{"formula": "silver cadmium chloride (AgCdCl₄)", "sg": "P2₁/c, No. 14", "xc": "r2SCAN+rVV10 shifted to the HSE06 gap", "calculated offset of the absorption onset above the band gap [eV]": 0.03, "direct absorption onset at α = 10 μm⁻¹ [eV]": 1.67, "direct absorption coefficient at 589 nm [per μm]": 17, "ideal solar cell efficiency η (thickness L = 0.5 μm, direct absorption) [%]": 29.1}
{"formula": "Ti-Pd-Al compound Ti₄PdAl₅", "sg": "P4/mmm, No. 123", "xc": "r2SCAN", "g(EF) [per eV per atom]": 0.64}
{"formula": "Sr-Pd-Au-Al compound Sr₂PdAuAl₄", "sg": "Amm2, No. 38", "xc": "r2SCAN", "g(EF) [per eV per atom]": 0.42}
{"formula": "SrMgGa2Al2", "sg": "P-3m1", "xc": "r2SCAN", "⟨q_Bader⟩(Sr) [e]": 1.32, "⟨q_Bader⟩(Mg) [e]": 1.52, "⟨q_Bader⟩(Ga) [e]": -1.80, "⟨q_Bader⟩(Al) [e]": 0.38}
{"formula": "potassium thallium plutonium oxide (K₂TlPu₃O₁₂)", "sg": "R3̄m, No. 166", "xc": "r2SCAN shifted to the HSE06 gap", "long-wavelength refractive index": 2.27, "high-frequency dielectric constant": 5.15, "refractive index at 589 nm": 2.57, "birefringence in the long-wavelength limit": 0.193, "optical anisotropy Δn (589 nm)": 0.485, "direct absorption onset at α = 1 μm⁻¹ [eV]": 2.43}
{"formula": "Be₂GeSiAs₄", "sg": "I4̄, No. 82", "xc": "r2SCAN", "shear modulus G [GPa]": 61.0, "E [GPa]": 146, "Poisson coefficient": 0.20, "density [g/cm³]": 4.49, "hydrostatic bulk modulus [GPa]": 80.3, "universal elastic anisotropy index": 0.29}
{"formula": "Y-Pd-Al compound Y₃Pd₂Al₇", "sg": "R3̄m, No. 166", "xc": "r2SCAN", "wavelength of the dip in R(λ) [nm]": 750, "reflectance at the dip minimum [%]": 46}
{"formula": "Ba4Al3Si", "sg": "Pmm2", "xc": "r2SCAN", "magnetic moment [μB per atom]": 0.0}
{"formula": "lithium palladium germanide (Li₅Pd₆Ge)", "sg": "Cmmm, No. 65", "xc": "r2SCAN", "ε2^inter(0.5 eV)": 68, "ε2^inter(0.75 eV)": 53, "ε2^inter(1 eV)": 43, "ε2^inter(1.25 eV)": 33, "ε2^inter(1.5 eV)": 23, "ε2^inter(2 eV)": 15}
{"formula": "Hf-Rh-Ga compound HfRhGa₅", "sg": "P4/mmm, No. 123", "xc": "r2SCAN", "NN Rh–Ga separation [Å]": 2.51, "first-neighbor distance r(Ga–Ga) [Å]": 2.73, "NN Hf–Ga separation [Å]": 2.86}
{"formula": "Ta-W-Ga compound Ta₂WGa₂", "sg": "P4/mbm, No. 127", "xc": "r2SCAN", "g(EF) [per eV per atom]": 0.27}
{"formula": "Ca-Ag-Zn compound CaAg₂Zn₄", "sg": "I4/mmm, No. 139", "xc": "r2SCAN", "real part ε1 of the complex permittivity for 633 nm light": -5.2, "imaginary relative permittivity (2nk) at 633 nm": 13}
{"formula": "La2Al3Sn", "sg": "Pmm2", "xc": "r2SCAN", "⟨q_Bader⟩(La) [e]": 1.37, "⟨q_Bader⟩(Al) [e]": -0.24, "⟨q_Bader⟩(Sn) [e]": -2.02}
{"formula": "Si₂BAs", "sg": "I4̄2d, No. 122", "xc": "r2SCAN+SOC", "spin-orbit split-off energy [eV]": 0.14, "valence-band spin splitting [meV]": 0.00, "magnitude of the conduction-band spin splitting [meV]": 0.00}
{"formula": "strontium aluminum germanide (Sr₃AlGe₃)", "sg": "C2/m, No. 12", "xc": "r2SCAN", "plasma energy [eV]": 1.51, "rms band velocity at the Fermi level [×10⁵ m/s]": 3.25, "ρ0λ product [×10⁻¹⁶ Ω m²]": 74.2, "smallest intraband plasma frequency [eV]": 1.15, "maximum plasma frequency [eV]": 1.97, "ρ × λ (best axis) [×10⁻¹⁶ Ω m²]": 45.4}
{"formula": "Na4Er3YSe8", "sg": "R-3m", "xc": "r2SCAN+rVV10 shifted to the HSE06 gap", "refractive index at 589 nm (E ⊥ c)": 2.57, "refractive index at 589 nm for light polarized along c": 2.39}
{"formula": "Sc₈SbTe₃", "sg": "Pm, No. 6", "xc": "r2SCAN", "number of 5s electrons per tellurium atom in filled states": 1.7, "centroid of the occupied Te 5s PDOS (EF = 0) [eV]": -12.72, "number of 5p electrons per tellurium atom in filled states": 4.6, "centroid of the occupied Te 5p PDOS (EF = 0) [eV]": -4.46}
{"formula": "magnesium iron oxide (Mg₃FeO₄)", "sg": "P2₁/m, No. 11", "xc": "r2SCAN+U", "electron effective mass along b [m₀]": 3.8}
{"formula": "YHfSn", "sg": "P4/nmm", "xc": "r2SCAN", "volume [A^3/atom]": 26}
{"formula": "irarsite (IrAsS)", "sg": "P213", "xc": "r2SCAN shifted to the HSE06 gap", "direct absorption coefficient at 589 nm [per μm]": 0.00, "ideal solar cell efficiency η (thickness L = 0.5 μm, direct absorption) [%]": 4.7}
{"formula": "strontium plutonium chloride (SrPuCl₆)", "sg": "R3̄, No. 148", "xc": "r2SCAN+rVV10", "electron effective mass me* along the c direction [m₀]": 20}
{"formula": "scandium ruthenium silicide (ScRu₂Si)", "sg": "Cmcm, No. 63", "xc": "r2SCAN", "absolute value of the nuclear quadrupole coupling constant of ruthenium [MHz]": 49.7, "highest pure quadrupole resonance frequency of ruthenium [MHz]": 13.8, "main component Vzz of the EFG tensor at Si [×10²¹ V/m²]": 2.74, "electric field gradient asymmetry η at the silicon nucleus": 0.59}
{"formula": "cesium silver gold phosphide (Cs₄AgAuP₂)", "sg": "C2/m, No. 12", "xc": "r2SCAN+rVV10", "electron effective mass at 15° from [101] [m₀]": 0.32, "effective electron mass at 24° to the c direction [m₀]": 0.36, "electron effective mass along b [m₀]": 0.52}
{"formula": "FeTi6N4", "sg": "Cmcm", "xc": "r2SCAN", "⟨q_Bader⟩(Fe) [e]": -1.97, "⟨q_Bader⟩(Ti) [e]": 1.55, "⟨q_Bader⟩(N) [e]": -1.83}